Task: estimate the DFT-HSE06 result for the oxygen vacancy with an added hydrogen atom near the interface of orthorhombic Hf0.5Zr0.5O2(100) deposited on amorphous Al2O3 (depth in a-Al2O3 = 0.0 Å, relative to interface 1) (remark: one site in one model).
Answer: total spin magnetization in charge state +1 0.00 μB, d_min of the H atom (bond to Hf, q = +1) 1.990 Å and intrinsic atomic orbital (IAO) partial charge of H in charge state +1 -0.29 e

Task: estimate the DFT-r2SCAN result for an O atom (neighbours Ga at 1.88 Å (which has 4 O), In at 2.05 Å (4 O), In at 2.13 Å (5 O)) in amorphous oxide of In and Ga in the atomic ratio 1:1 (defect-free, melt-quenched sample 7) (remark: not checked against measurements; a learned potential made the glass).
Answer: initial-state oxygen 1s core-electron binding energy minus its mean value in the film without defects 0.53 eV

Task: estimate the rev-vdW-DF2 result for the band of the Si-Cl stretch of Cl bonded to Si (one mode per cell) at the reacting site after the step SiH3Cl(g) → SiH2Cl* + H* (at the two atoms of one dimer (bare Si and bare Ge)) on clean Si(001)-(2×1) surface (cell covering 2.4 square nanometres) (remark: the product may have lower forms).
Answer: harmonic normal-mode frequency 495 cm^-1

Task: estimate the r²SCAN on HSE06 geometries result for a nearest-neighbor Fe(Ga)–Al(Ga) pair in β-gallium oxide (net charge 0, electron spin 5/2, host Ga sites with 6 bonds to O averaging 2.00 Å and 6 averaging 2.00 Å, symmetry close to C1).
Answer: total aluminum spin population 0.00 electrons, total iron spin population 4.20 electrons, total gallium spin population 0.04 electrons and total oxygen spin population 0.76 electrons